Computed values

scandium nickel borocarbide (ScNi₂B₂C) (I4/mmm), temperature: 300 by PET-MAD, anharmonic (SCPH), on a structure that the potential relaxed and DFT didn't => lowest static mode wavenumber in the superlattice at 300 K from SCPH using a machine-learned force field 86 1/cm, static ω of the softest cell-doubling phonon (T = 300 K, SCPH, ML potential) 86 1/cm, SCPH anharmonicity parameter σ at T = 300 K with quantum nuclear motion, using a machine-learning interatomic potential 0.23, SCPH phonon free energy at 300 K using a machine learning interatomic potential 52.3 meV atom⁻¹, SCPH stabilisation temperature with a machine-learned force field 0.0 K, anharmonicity score at 300 K for classical nuclei from SCPH with an ML potential 0.21